At the r2SCAN level, the (001) surface of Ca$_3$Ir$_3$Zn (Cmcm, orthorhombic) (CaIr termination above Ca and, on the other side, Ca termination above Ir) shows an average surface formation energy of 1.34 J m-2 and an average of the principal surface stresses (mean of both faces, tension positive) of 0.5 N/m. At the r2SCAN level, the (001) face of MnFe2AuN (P4/mmm) (top layer Fe2N, then MnAu) shows an electron work function of 4.02 eV. According to r²SCAN+rVV10, BiInTeS$_2$ (P2$_1$/m, monoclinic) has a monolayer E$_{vac}$ − E$_{VBM}$ of 5.47 eV, a χ (monolayer) of 4.21 eV, a layer height h from lowest to highest nucleus of 6.42 angstrom, a center-to-center distance between adjacent layers in the bulk of 6.70 angstrom and a shortest interatomic distance between layers of 3.29 angstrom. According to r²SCAN with HSE06 band edges, an interstitial H atom (H$_\text{i}$) in CaPt$_3$O$_6$ (Cmmm, orthorhombic) (in the growth that favours it most) (remark: further charges may be stable) has a formation energy (charge +1, Fermi level at VBM) of 0.39 eV. At the r2SCAN level, the (110) surface of beta1-Cu$_3$Al (Fm$\bar{3}$m, cubic) (Cu$_3$Al termination above Cu$_3$Al) shows an electron work function of 4.82 eV. According to r2SCAN, the (100) surface of TiFe4Sn (F-43m) (ending in Sn over 2 Fe and, on the other side, ending in 2 Fe over Ti) has an average surface formation energy of 2.06 J m-2 and an average of the principal surface stresses (mean of both faces, tension positive) of 1.5 N/m. According to r²SCAN+U, the (011) surface of LiMnPO$_4$ (Cmcm, orthorhombic) (Li termination above 4 O, P and 2 Mn, from the bulk band edges) has an IP of 5.23 eV. At the r²SCAN with HSE06 band edges level, an O-on-P antisite defect (OP) in Sr$_3$(BO$_3$)P (P6$_3$/mmc, hexagonal) shows a number of unpaired electrons (q = +1) of 0.00, a number of unpaired electrons (q = 0) of 1 and a number of unpaired electrons (q = -1) of 0.00. At the r2SCAN level, the (301) surface of Co$_4$Pt$_5$ (I4/mmm, tetragonal) (Co$_4$Pt$_5$ termination above Co$_4$Pt$_5$) shows an electron work function of 5.17 eV. At the r2SCAN level, a dilute substitutional O impurity at the C site (OC) in Ti$_3$SiC$_2$ MAX phase (remark: with a chemical potential of -0.99 eV for the replaced atom) shows an E$_{sol}$ relative to the pure solute element of -4.56 eV. According to r2SCAN, the (110) surface of La$_6$In$_2$CO (Fm$\bar{3}$m, cubic) (half a layer of La termination above La$_2$In$_2$CO) has a surface formation energy of 1.01 J m-2. At the r²SCAN+rVV10 level, the (10$\bar{1}$0) surface of K$_6$CoSe$_4$ (P6$_3$mc, hexagonal) (K termination above 2 K, from the bulk band edges) shows an IP of 2.55 eV. According to r²SCAN with HSE06 band edges, Er on Y's site in Y4Al2O9 (P21/c) (site 4e at 0.28 0.09 0.81, in the growth that favours it most) has a formation energy (charge 0, Fermi level at VBM) of 0.12 eV. According to r2SCAN, the (101) surface of zircon-type TaBO$_4$ (BO termination above O, from the bulk band edges) has an IP of 7.36 eV. According to HSE06, a Ga-on-Ag antisite defect (GaAg) in tetragonal AgGaS$_2$ (remark: further charges may be stable) has a transition level ε(2+/0) measured from the VBM of 1.50 eV and a transition level ε(2+/0) measured down from the CBM of 0.78 eV. At the HSE06 level, the (11$\bar{2}$0) surface of NiGa$_2$SnO$_6$ (R3, rhombohedral) (O termination above O and O, from the bulk band edges) shows an IP of 8.88 eV.